DFT results

| formula | case | theory | remark | 0 K thermochemical limit for the reaction [eV] |
|---|---|---|---|---|
| gas-phase ion-pair formation e⁻ + MoCl5(NHtBu) → MoCl4(NHtBu)⁺ + Cl⁻ + e⁻ | - | B2GP-PLYP-D3(BJ)//ωB97X-D3(BJ) | not checked against measurements; the neutral has a lower form | 6.19 |
| the gas-phase dissociative electron attachment e⁻ + Ti(iPr)(OMe)3 → Ti(iPr)(OMe)2 + OCH3⁻ | - | ωB97M-V//ωB97X-D3(BJ) | not checked against measurements | 2.84 |
| the gas-phase dissociative ionization e⁻ + GaH3(py) → GaH3 + pyridine⁺ + 2 e⁻ | py: pyridine | ωB97M-V//ωB97X-D3(BJ) | not checked against measurements | 10.04 |
| gas-phase dissociative electron attachment e⁻ + NMe2Pr → (CH3)2NCH2CH2 + CH3⁻ | parent molecule: N,N-dimethylpropylamine | PBE0-D3(BJ)//ωB97X-D3(BJ) | not checked against measurements | 3.74 |
| gas-phase electron-impact dissociative ionization CFCl + e⁻ → Cl⁺ + CF + 2e⁻ | - | ωB97M-V//ωB97X-D3(BJ) | - | 16.45 |
| gas-phase Sb(NH2)⁺ production via e⁻ + Sb(NH2)2 → Sb(NH2)⁺ + NH2 + 2e⁻ | - | ωB97M-V//ωB97X-D3(BJ) | not checked against measurements | 9.93 |
| dissociative electron attachment to gas-phase MoSCl yielding Cl⁻ and MoS | - | B2GP-PLYP-D3(BJ)//ωB97X-D3(BJ) | not checked against measurements | 1.06 |
| gas-phase dissociative ionization e⁻ + AlF3(NHMe2) → AlF3⁺ + HNMe2 + 2 e⁻ | - | B2GP-PLYP-D3(BJ)//ωB97X-D3(BJ) | not checked against measurements | 16.34 |
| gas-phase electron-impact dissociative ionization Zr(OH)4 + e⁻ → OH⁺ + Zr(OH)3 + 2e⁻ | - | CCSD(T)//ωB97X-D3(BJ) | not checked against measurements | 18.34 |
| the gas-phase ion-pair formation e⁻ + C3H6 → CH3CCH2⁺ + H⁻ + e⁻ | parent molecule: propene | PBE0-D3(BJ)//ωB97X-D3(BJ) | not checked against measurements | 11.32 |
| gas-phase Ru(NH2)2⁺ production via e⁻ + Ru(NH2)3 → Ru(NH2)2⁺ + NH2 + 2e⁻ | - | PBE0-D3(BJ)//ωB97X-D3(BJ) | not checked against measurements | 10.56 |
| gas-phase dissociative electron attachment e⁻ + GaMe(tBu) → GaMe + tBu⁻ | - | CCSD(T)//ωB97X-D3(BJ) | not checked against measurements | 1.01 |
| gas-phase dissociative electron attachment e⁻ + SnCl2(NEt2) → SnCl(NEt2)⁻ + Cl | - | ωB97M-V//ωB97X-D3(BJ) | not checked against measurements | 1.37 |
| gas-phase dissociative electron attachment e⁻ + Ni(CO)3(thf) → Ni(CO)2(thf)⁻ (as loosely held pieces) + CO | thf: tetrahydrofuran | r2SCAN-D4//ωB97X-D3(BJ) | not checked against measurements; the double hybrid and the other functionals disagree | 1.17 |
| dissociative (e,2e) reaction of gas-phase Ir(O2CH)3 leading to neutral Ir(O2CH)2 and structurally rearranged O2CH⁺ | - | ωB97M-V//ωB97X-D3(BJ) | not checked against measurements | 10.86 |
| the gas-phase dissociative ionization e⁻ + ZnCl2(py) → ZnCl2 + pyridine⁺ + 2 e⁻ | py: pyridine | B2GP-PLYP-D3(BJ)//ωB97X-D3(BJ) | not checked against measurements | 10.29 |
| gas-phase ion-pair formation e⁻ + CH2=CMeCOOMe → CH3C(CH2)CO⁺ + OCH3⁻ + e⁻ | parent molecule: methyl methacrylate | r2SCAN-D4//ωB97X-D3(BJ) | not checked against measurements | 9.35 |
| SiFBr⁻ + Br dissociation channel of electron attachment to an isolated SiFBr2 molecule | - | CCSD(T)//ωB97X-D3(BJ) | not checked against measurements | 1.09 |
| SnCl(OH)⁺ + OH⁻ channel in the electron-impact ion-pair dissociation of gas-phase SnCl(OH)2 | - | r2SCAN-D4//ωB97X-D3(BJ) | not checked against measurements | 9.87 |
| the gas-phase dissociative electron attachment e⁻ + Ir(C5Me5)(cod) → Ir(cod)⁻ + C5Me5 | cod: 1,5-cyclooctadiene | r2SCAN-D4//ωB97X-D3(BJ) | not checked against measurements | 4.23 |
| gas-phase electron-impact dissociative ionization InHI2 + e⁻ → H⁺ + InI2 + 2e⁻ | - | r2SCAN-D4//ωB97X-D3(BJ) | not checked against measurements | 16.17 |
| Zn(OSiH3)⁻ + Cl dissociation channel of electron attachment to an isolated ZnCl(OSiH3) molecule | - | CCSD(T)//ωB97X-D3(BJ) | not checked against measurements | 2.42 |
| the gas-phase dissociative ionization e⁻ + Co(CO)2(NO)(OH2) → Co(CO)2(OH2) + NO⁺ + 2 e⁻ | - | ωB97M-V//ωB97X-D3(BJ) | not checked against measurements; far from the other functionals; spin-contaminated | 11.08 |
| gas-phase electron-impact dissociative ionization CH3CHF + e⁻ → CH3⁺ + CHF + 2e⁻ | parent molecule: 1-fluoroethyl radical | PBE0-D3(BJ)//ωB97X-D3(BJ) | not checked against measurements | 14.05 |